Computed values

PBEsol predicts that a MgTiN2(11-20) slab in R-3m, rhombohedral (7.5 Å thick film) has an electron affinity of 3.66 eV.
PET-OMat-S (machine-learned potential) gives MgZr5Zn4 in P4/mmm, tetragonal a shear modulus (Hill average) of 29.93 GPa, a Young's modulus (Hill average) of 80.79 GPa, an elastic constant C11 of 113.3 GPa, an elastic constant C12 of 82.76 GPa, an elastic constant C13 of 84.50 GPa and an elastic constant C33 of 89.48 GPa.
HISS gives a P dopant on a S site in Mg4SSe3 in Pmn21, orthorhombic (1 out of 4) a calculated widest gap near the Fermi level of 2.000 eV, a calculated gap between filled and empty levels of 1.940 eV, a net spin moment of the cell of 1 μB and a largest spin moment on one atom of 0.493 μB.
HISS gives C substituting for N (site 2 of 7) in HfZr4Ti2N7 in R3m (4.76% C) a density of states within about 0.4 eV of the Fermi level of 0.288 states/eV per atom.
r2SCAN gives a NaZr2AsTe2(11-20) slab in R-3m, rhombohedral (4.0 Å thick film) an ionization potential of 4.18 eV.
LDA predicts that Zn substituting for Ag in AgCuGa4 in P4/mmm (1 in 4) has a density of states within about 0.4 eV of the Fermi level of 0.302 states/eV per atom.
PBEsol gives a neutral missing Ga atom (site 5 of 8) in Ga8PAs4Sb3 in Cm, monoclinic (relative to the pure elements, supercell of 32 atoms) (remark: doubtful) a defect formation energy of 2.16 eV.
rev-vdW-DF2 predicts that a neutral missing Te atom in 1T-CrTe2 (27 atoms/cell) has a density of states within about 0.4 eV of the Fermi level of 0.572 states/eV per atom, a spin polarisation near the Fermi level of 49.15 %, a net spin moment of the cell of 22.68 μB and a largest spin moment on one atom of 2.840 μB.
r²SCAN+D4 gives BaGaAlTe4 in P4/nbm, tetragonal (remark: doubtful: it includes the strain energy of another functional's geometry) an energy of formation of -1.00 eV per atom.
HSEsol predicts that a Co2Pd(10-10) slab in P-62m, hexagonal (7.8 Å thick film) (remark: doubtful: the cells may be in different spin or electronic states, so their differences needn't come from the stated change) has a density of states within about 0.2 eV of the Fermi level of 0.295 states/eV per atom, a spin polarisation near the Fermi level of -41.47 % and a largest spin moment on one atom of 2.209 μB.
HSEsol gives a neutral missing Y atom in YRh4Ga2Al in R-3m, rhombohedral (32 atoms/cell) a density of states within about 0.4 eV of the Fermi level of 0.172 states/eV per atom.
HSE06 predicts that a CoPt2Ni(11-20) slab in R-3m, rhombohedral (4.0 Å thick film) has a net moment of 1.08 μB per atom.
PBEsol gives Ir4Pt4Cu5Ni in P1 a density of states within about 0.4 eV of the Fermi level of 1.013 states/eV per atom and an energy of mixing from Ir2Pt2Cu3 and Ir2Pt2Ni3 in the C2/m structure of 0.326 meV/atom.
r²SCAN+SOC gives Sr3ScTa2O9 in P-3m1, trigonal a density of states within about 0.4 eV of the Fermi level of 0.186 states/eV per atom.
PBEsol predicts that a Mo dopant on a Nb site in η-Nb3Cr3C (1 out of 12) has a density of states within about 0.4 eV of the Fermi level of 0.859 states/eV per atom.
rev-vdW-DF2 gives a (001)-oriented film of BaMg2Au (~13 Å thick, indexed on the ordered crystal's axes) a calculated band gap of 0.00 eV.
HSEsol gives Sc4GaN5 in I4/mmm, tetragonal a calculated widest gap near the Fermi level of 1.074 eV and a calculated gap between filled and empty levels of 1.074 eV.
PBEsol predicts that a P dopant on a N site (site 4 of 4) in In5GaN6 in R3, rhombohedral (1 out of 12) has a calculated gap between filled and empty levels of 0.000 eV.
SevenNet-l3i5 (machine-learned potential) predicts that a neutral Mg vacancy (next to 12 Cu, 1 Mg and 3 Y) in Mg3YCu8 in P1 (36-atom cell, from the pure elements) has a defect formation energy of 1.13 eV.
r2SCAN gives a neutral Fe-on-Pt antisite defect (next to 8 Fe and 4 Pt) in Fe5Pt3 in Cmmm, orthorhombic (32 atoms/cell) a density of states within about 0.4 eV of the Fermi level of 0.705 states/eV per atom, a spin polarisation near the Fermi level of -63.47 %, a net spin moment of the cell of 67.97 μB and a largest spin moment on one atom of 3.193 μB.
r2SCAN predicts that a Ti3Pt2NiSi3(11-20) slab in P3m1, trigonal (6.1 Å thick film) has a work function of 4.20 eV.
LDA predicts that the (10-10) surface of Rb2LiCrBr6 in P-3m1 (6.3 Å film) has an electron affinity of 3.86 eV.
r²SCAN+rVV10 gives a Nb2V3Fe(10-10) slab in P63/mmc, hexagonal (12.9 Å thick film) a density of states within about 0.2 eV of the Fermi level of 1.186 states/eV per atom.
SevenNet-0 (machine-learned potential) predicts that a SrMg5Pd2(010) slab in Immm, orthorhombic (4.1 Å thick film) has a surface energy of 0.64 J/m².